* Ca3Sn [Pm-3m]: HSE06 formation energy per atom -0.5 eV/atom
* Sc2NiZn [Amm2]: r2SCAN+rVV10 formation energy per atom -0.4 eV/atom
* MgZn2Ga2O6 [R3m]: SevenNet-l3i5 (machine-learned potential) formation energy per atom -1.8 eV/atom
* Ni2CrS4 [I-42m]: HSE06 (remark: doubtful: it includes the strain energy of another functional's geometry) formation energy per atom -0.3 eV/atom
* TiPdGe [P-62m]: optB88-vdW formation energy per atom -0.6 eV/atom
* ordered CdSe0.25Te0.75 [Pmm2]: N12 formation energy per atom -0.4 eV/atom
* SrCaMgAs2 [Cmc2_1]: PBEsol formation energy per atom -1.1 eV/atom
* BiTaO4 [Cm]: HSE06 formation energy per atom -2.2 eV/atom
* KRbTiF4Cl2 [Cm]: r2SCAN formation energy per atom -3.0 eV/atom
* PdAu2In [I-4m2]: PET-OMAD-S (machine-learned potential) formation energy per atom -0.3 eV/atom
* BaSrZn2Si2 [P-3m1]: HSE06 formation energy per atom -0.4 eV/atom
* ZrNb2N3 [R32]: MACE-MPA-0 (machine-learned potential) formation energy per atom -1.3 eV/atom
* RbKNaAs [P6_3mc]: LDA formation energy per atom -0.5 eV/atom
* Cr4Zn [I4/m]: PBEsol formation energy per atom 0.2 eV/atom
* BeHg2Cd2S5 [Imm2]: HSE06 formation energy per atom -0.6 eV/atom
* AgIn2PS2 [I-4m2]: PET-MAD-S 1.6 (machine-learned potential) formation energy per atom -0.5 eV/atom
* Ti4Cu [I4/m]: MACE-MPA-0 (machine-learned potential) formation energy per atom 0.0 eV/atom
* AuNiSb [F-43m]: HSE06 formation energy per atom -0.1 eV/atom
* CaAl2La [Fm-3m]: HSE06 (remark: doubtful: it includes the strain energy of another functional's geometry) formation energy per atom -0.3 eV/atom
* Au2AgInSb [P3m1]: HSE06 (remark: doubtful: it relaxed to a cell whose proportions differ from the given one's by over 8%) formation energy per atom 0.0 eV/atom
* SrAc2S2H4 [I4/mmm]: HSE06 formation energy per atom -1.4 eV/atom
* BiSeBr [P6_3mc]: rVV10 formation energy per atom -0.7 eV/atom
* HfTiMoNi [F-43m]: r2SCAN formation energy per atom -0.2 eV/atom
* MgScIrNi [F-43m]: vdW-DF-cx formation energy per atom -0.6 eV/atom